[rev-vdW-DF2//r²SCAN+rVV10] otherwise H-terminated Si(001)-(2×1) with rebonded SB steps, reaction SiH2CH3* + H* → SiH2* + CH4(g) (elimination from an adsorbed fragment; the group's CH3 leaves with the other site's H) at two neighbouring rebonded atoms at a step's foot (Si-SiH2CH3 and Si-H), slab model with a 4.73 nm² lateral cell (remark: not checked against measurements; other bonds change too; the path's product lies well above the lowest): E_a,rev (from adsorbed products) = 1.57 eV
[HSE06] SiO2 on Si(001) (model 2), Si dangling bond (backed by three Si, a centre of the Pb family) near the interface, 1.2 Å into the Si from interface 2, total charge 0, reaction: Si-H + NH3 → Si-NH2 + H2 (remark: one path at one site in one model; the bonds that change differ from those named; the products have a lower arrangement; not checked against measurements): energy of the transition state relative to the final state = 0.62 eV, energy difference between final and initial states, E_f − E_i = 1.35 eV